HSE06-D3(BJ)//r2SCAN+rVV10 run on hydroxyl-terminated β-Ga2O3(010), 5.8 terminal OH and 5.8 bridging OH per nm², reaction O-H* + Si2Cl6 → O-Si(SiCl3)Cl2* + HCl (first ligand exchange; SiCl3 = trichlorosilyl), 1.37 nm² cell (remark: not checked against measurements) finished: adsorption energy before reaction (negative if bound) = -0.99 eV, reaction energy (from the separated reactants to the separated products) = -0.98 eV, reaction energy (from the separated reactants to the adsorbed products, before desorption) = -1.29 eV, desorption energy of the gaseous product = 0.31 eV
rev-vdW-DF2//r2SCAN+rVV10 run on mono-H-terminated Si(111), one H per top-layer Si, etch step (*Si)3SiH + H2O(g) → (*Si)2SiH(OH) + *SiH (H2O breaking the Si-Si back bond), 1.15 nm² cell (remark: not checked against measurements) finished: adsorption energy before reaction (negative if bound) = -0.10 eV, reaction energy (from the separated reactants to the product) = 0.15 eV
rev-vdW-DF2//r2SCAN+rVV10 run on H-terminated Si(001)-(2×1) with one monolayer of Ge on top, bare only at the reaction site, reaction B2H6(g) → BH3* + BH3(g) (dissociative adsorption) at the two atoms of one dimer (bare Ge and bare Ge), 2.36 nm² cell (remark: not checked against measurements) finished: adsorption energy before reaction (negative if bound) = -0.33 eV, reaction energy (from the separated reactants to the separated products) = 0.70 eV
HSE06-D3(BJ)//r2SCAN+rVV10 run on bare α-Al2O3(0001), reaction MoCl5 → MoCl4* + Cl* (dissociative adsorption), 1.37 nm² cell (remark: not checked against measurements) finished: adsorption energy before reaction (negative if bound) = -3.32 eV, reaction energy (from the separated reactants to the product, at the best site found) = -3.87 eV
HSE06-D3(BJ)//r2SCAN+rVV10 run on clean GaP(001)-2×4 with mixed dimers, reaction Zn(CH3)2(g) → ZnCH3* + CH3* (dissociative adsorption; ZnCH3 goes to the P atom and CH3 to the Ga atom) at the two atoms of one dimer (bare Ga and bare P), 2.36 nm² cell (remark: not checked against measurements) finished: adsorption energy before reaction (negative if bound) = -0.67 eV, reaction energy (from the separated reactants to the product) = -1.55 eV
rev-vdW-DF2//r2SCAN+rVV10 run on clean Si(001)-2×1, with one C atom just under the site, reaction PH3(g) → PH2* + H* (dissociative adsorption) at the two atoms of one dimer (bare Si and bare Si), 2.36 nm² cell (remark: not checked against measurements; the adsorbed state is at another site) finished: adsorption energy before reaction (negative if bound) = -1.09 eV
rev-vdW-DF2//r2SCAN+rVV10 run on SiO2(101) (α-cristobalite) with a surface hydroxyl density of 4.9 nm⁻² in the form of single silanols, etch step (*O)2ZrF2 + HF(g) → (*O)ZrF3···*OH (HF adding across the Zr-O back bond; once the site has reacted with 1 HF; Zr in place of the reacting Si atom; the site also has a dative bond to *OH), 1.63 nm² cell (remark: not checked against measurements) finished: adsorption energy before reaction (negative if bound) = -0.60 eV, reaction energy (from the separated reactants to the product) = -0.65 eV, reaction energy (from the separated reactants to the product, at the best site found) = -0.77 eV
r2SCAN+rVV10 run on chlorine-covered germanium (110) surface, reaction SiH2Cl2(g) + Cl* → H* + SiHCl3(g) (exchange with a surface group; the two bonds swap partners) at a surface Ge atom, 1.36 nm² cell (remark: not checked against measurements; includes the strain of a crowded layer) finished: adsorption energy before reaction (negative if bound) = -0.33 eV, reaction energy (from the separated reactants to the separated products) = -0.71 eV, reaction energy (from the separated reactants to the adsorbed products, before desorption) = -1.03 eV, desorption energy of the gaseous product = 0.32 eV